First-principles data

[r2SCAN + T-matrix and Boltzmann transport] zinc-blende GeSi (space group F-43m, No. 216), calcium substitutional on silicon (Ca_Si), ordered model, q = -2, Ca relaxed off-site, without phonon–carrier scattering, n_def = 1×10²⁰ cm⁻³ (remark: this method missed its lab check on dopants that give free carriers; the real, disordered material conducts heat much less well): reduction of the lattice thermal conductivity at 300 K = 75 %, added thermal resistivity at 300 K = 23 m K/kW
[HSE06 (partly with r2SCAN force constants) + T-matrix and Boltzmann transport] wurtzite ZnO (space group P63mc), Zr on Zn's site, charge +2, no free-carrier scattering, 1e20 defects/cm³, averaged over directions (remark: the same calculation in r2SCAN missed its lab check on dopants that give free carriers; the defect's scattering is probably a little low; the change in the bonds probably reaches beyond the atoms calculated): reduction of the lattice thermal conductivity at 300 K = 38 %, added thermal resistivity at 300 K = 11 m K/kW